Crystal & Space group & Theory & Computed energy band gap [eV] \\
\hline
hexagonal InMgN3Zr & P6_3mc & DFT-r2SCAN & 1.45 \\
orthorhombic AgCd2InS4 & Pmn2_1 & DFT-HSE06 & 1.89 \\
Cs8CrO5(N3)3F & P1 & DFT-HSE06 & 2.02 \\
trigonal C3HBN & P-3m1 & r2SCAN+rVV10 & 0.00 \\
orthorhombic CoLiO4Ru & Imma & DFT-r2SCAN & 0.00 \\
monoclinic FeGePdS4Sn & Pc & r2SCAN+rVV10 & 0.35 \\
KCN & C2/m & DFT-r2SCAN & 3.19 \\
BaVSe4 & P31c & DFT-r2SCAN & 0.41 \\
hexagonal LuMoO3 & P6_322 & DFT-r2SCAN & 1.16 \\
LiBePO2F4 & Fdd2 & r2SCAN0 & 9.39 \\
triclinic B3CaHfLaN6 & P-1 & DFT-HSE06 & 3.62 \\
monoclinic NaO5RuSi & C2/c & DFT-HSE06 & 2.16 \\
monoclinic F2INa15O18Sn4 & P2 & r2SCAN+rVV10 & 0.85 \\
cubic GeO4V2 & Fd-3m & DFT-HSE06 & 1.96 \\
monoclinic RuSiTi2 & Cm & DFT-r2SCAN & 0.00 \\
trigonal AgAsGeO6 & P312 & DFT-HSE06 & 1.65 \\